{"formula": "Si", "case": "substitutional Mo atom (MoSi), charge -1, spin 1/2, about D2d symmetry, nucleus: Si with 4 Si at 2.35 to 2.36 Å, 7.71 Å from the atom with the most spin, mean of 4 alike", "xc": "DD-PBE0 on HSE06 geometries", "net spin within the atom's Voronoi cell [electrons]": 0.002}